1. CuGePS (Pca21, #29): HSE06 calculated band gap 1.3 eV
2. BaHoAgSe3 (Cmcm): r²SCAN+rVV10 (remark: 4f levels left out) calculated band gap 1.6 eV
3. ZnSnAsP (Cc): r²SCAN+rVV10 calculated band gap 0.8 eV
4. Ba2Cu6P5 (I4/mmm): r²SCAN+rVV10 calculated band gap 0.0 eV